First-principles data

Cu2RhAl3 [P4/mmm, no. 123] was studied in PBEsol, where its density of states within about 0.4 eV of the Fermi level equals 0.325 states/eV per atom. Within r2SCAN, a neutral Sb interstitial in La2Pd4AuSb3 [P-4m2, no. 115] (30-atom cell) is found to have a density of states within about 0.4 eV of the Fermi level of 0.420 states/eV per atom.